formula  case  method  remark  Bader charge on the reacting Cu atom in the transition state [e]  Bader charge on the reacting S atom in the transition state [e]  Bader charge on the reacting Al atom in the transition state [e]  Bader charge on the reacting C atom in the transition state [e]
bare Cu(111)  reaction [C4H9S]* + AlEt3 → Et* + [C4H9S]AlEt2 (AlEt3 = triethylaluminium) at a full inhibitor layer of butanethiol (bound by BuSH → C4H9S* + ½ H2; 6.1 per nm²), 1.48 nm² cell  r²SCAN+rVV10  a surface atom is drawn up, over an unknown barrier; an inhibitor lifts off the surface, over an unknown barrier; an unconfirmed saddle  0.46  -0.80  2.33  -0.60